First-principles data

formula & symmetry & case & experimental value & method & remark & result \\
\hline
epsilon-silver vanadium oxide & - & +3% uniaxial strain along [001] & - & DFT (PBE) & doubtful & hole mass (harmonic mean over directions) 1.930 m_e \\
YScSi2O7 & C2 & - & - & r2SCAN meta-GGA & doubtful & hole mass (harmonic mean over directions) 2.322 m_e \\
Ge3ZrO8 & P-4m2 & - & - & DFT-LDA & - & hole mass (harmonic mean over directions) 1.337 m_e \\
Ba2Cd2BiAsF2 & P4mm & - & - & DFT (PBE) & - & hole mass (harmonic mean over directions) 0.249 m_e \\
CdZn2SeTe2 & Cm & - & - & DFT (PBEsol) & - & hole mass (harmonic mean over directions) 0.167 m_e \\
InGaZnO4 & R3m & +1.5% biaxial strain in the (0001) plane & - & r2SCAN meta-GGA & doubtful & hole mass (harmonic mean over directions) 1.227 m_e \\
lead cadmium bromide PbCdBr4 & P2/m & - & - & DFT-LDA & - & hole mass (harmonic mean over directions) 1.167 m_e \\
ordered In0.25Ga0.375Al0.375N & Pm & -3% biaxial strain in the (001) plane & - & r2SCAN meta-GGA & - & hole mass (harmonic mean over directions) 0.666 m_e; energy relative to the unstrained cell 28.27 meV/atom; mean in-plane stress, positive in tension -12.90 GPa \\
6H-silicon carbide & P63mc & - & hole mass = 1 m_e (6H, p-type, Hall measurements) & DFT (PBEsol) & - & hole mass (harmonic mean over directions) 0.613 m_e \\
ordered PbS0.2Te0.8 & I4/mmm & -1% biaxial strain in the (001) plane & - & DFT (PBEsol) & doubtful: the gap is so narrow that the bands may be inverted & hole mass (harmonic mean over directions) 0.108 m_e \\
InBN2 & P3m1 & - & - & DFT (PBE) & - & hole mass (harmonic mean over directions) 0.347 m_e \\
ordered Cd0.5Mg0.5S0.5Se0.5 & P3m1 & +0.5% uniaxial strain along [1-100] & - & DFT (PBE) & - & hole mass (harmonic mean over directions) 0.422 m_e; energy relative to the unstrained cell 0.069 meV/atom; uniaxial stress, positive in tension 0.236 GPa \\
Pb2HfTiO6 & Fm-3m & +2.4% uniaxial strain along [110] & - & mBJ & doubtful & hole mass (harmonic mean over directions) 0.558 m_e \\
berlinite (aluminium phosphate) & - & - & - & LAK & doubtful & hole mass (harmonic mean over directions) 3.852 m_e \\
luzonite Ga0.75Al0.25As & P-43m & +1.2% biaxial strain in the (001) plane & - & RPBE+D4 & - & hole mass (harmonic mean over directions) 0.136 m_e; energy relative to the unstrained cell 2.129 meV/atom; mean in-plane stress, positive in tension 1.261 GPa \\
ZrGeO4 (zirconium germanate) & P-4m2 & - & - & DFT-LDA & doubtful & hole mass (harmonic mean over directions) 1.501 m_e \\